First-principles data

formula; space group; system; theory; result
indium gallium zinc oxide (InGaZnO₄); R3m; (112̄0) slab, 5.0 Å thick film; DFT (PBE); "mean NN distance 1.953 angstrom; separation of the film's two opposite outermost atomic planes 3.595 angstrom; shortest interatomic distance 1.854 angstrom"
WSSe; R3m; 2D sheet, 4 ML; PBE+D3(BJ); "mean NN distance 2.454 angstrom; thickness between the outermost atoms 22.08 angstrom; mean interlayer d-spacing 6.271 angstrom"
magnesium metasilicate (MgSiO₃); C2/m; (100) slab, 18.9 Å thick film; DFT (PBE); "mean NN distance 1.717 angstrom; separation of the film's two opposite outermost atomic planes 18.40 angstrom; shortest interatomic distance 1.605 angstrom"
Al₂B₃As₅; R3m; (112̄0) slab, 7.2 Å thick film; DFT (PBEsol); "mean NN distance 2.121 angstrom; separation of the film's two opposite outermost atomic planes 6.600 angstrom; shortest interatomic distance 2.008 angstrom"
cadmium(II) oxide (CdO); -; slab model of the (110) surface, around 9 angstroms thick, outermost cadmium swapped out for copper; DFT (PBEsol); "mean NN distance 2.012 angstrom; thickness between the outermost atoms 6.426 angstrom; distance from a substituted site to the nearest host atom in the film 1.869 angstrom"
Ga2NAs; P3m1; (11-20) surface, 7.3 Å film; DFT (PBE); "mean NN distance 2.054 angstrom; separation of the film's two opposite outermost atomic planes 6.713 angstrom; shortest interatomic distance 1.883 angstrom"
SnSi₃CGe₃; Cm; (010) slab, 7.7 Å thick film; DFT (PBEsol); "mean NN distance 2.160 angstrom; separation of the film's two opposite outermost atomic planes 6.960 angstrom; shortest interatomic distance 1.790 angstrom"
platinum palladium selenide PtPdSe₄; P2₁/c; (001) slab, 5.9 Å thick film; DFT (PBEsol); "mean NN distance 2.376 angstrom; separation of the film's two opposite outermost atomic planes 4.644 angstrom; shortest interatomic distance 2.369 angstrom"
ordered HfSe₁.₅S₀.₅; -; 2D sheet; DFT (PBEsol); "mean NN distance 2.605 angstrom; thickness between the outermost atoms 3.189 angstrom; lattice parameter a 7.361 angstrom; mean bond length at the Se site for 3-fold coordination 2.657 angstrom; mean bond length at the S site for 3-fold coordination 2.538 angstrom"
Cd₅SSe₂Te₂; R3m; (112̄0) slab, 8.9 Å thick film; DFT (PBE); "mean NN distance 2.640 angstrom; separation of the film's two opposite outermost atomic planes 7.630 angstrom; shortest interatomic distance 2.503 angstrom"
ordered HfSe₀.₇₅S₁.₂₅; Cm; 2D sheet, 2 ML; PBE+D3(BJ); "mean NN distance 2.569 angstrom; thickness between the outermost atoms 9.196 angstrom; mean interlayer d-spacing 5.955 angstrom"
NbMoSe4; Pmmn; sheet, 2 layers; PBE+D3(BJ); "mean NN distance 2.547 angstrom; thickness between the outermost atoms 9.709 angstrom; mean interlayer d-spacing 6.288 angstrom"
tungsten vanadium oxide WVO₄; Cmmm; (010) slab, 10.3 Å thick film; DFT (PBE); "mean NN distance 1.946 angstrom; separation of the film's two opposite outermost atomic planes 9.631 angstrom; shortest interatomic distance 1.882 angstrom"
indium metal (In); -; slab model of the (001) surface, around 7 angstroms thick, outermost indium swapped out for iron; DFT (PBEsol); "mean NN distance 2.614 angstrom; thickness between the outermost atoms 3.621 angstrom; distance from a substituted site to the nearest host atom in the film 2.614 angstrom"
germanium monotelluride (GeTe); Pnma; (100) slab, 12.0 Å thick film; DFT (PBE); "mean NN distance 2.766 angstrom; separation of the film's two opposite outermost atomic planes 9.244 angstrom; shortest interatomic distance 2.757 angstrom"
monoclinic AlNbO4; C2/m; (100) surface, 17.5 Å film; DFT (PBE); "mean NN distance 1.871 angstrom; separation of the film's two opposite outermost atomic planes 16.09 angstrom; shortest interatomic distance 1.784 angstrom"